Calculations on Pd3Cu in Pmmm with HSE06 yield a lowest optical phonon at the zone centre (negative if imaginary) of 96.25 cm⁻¹.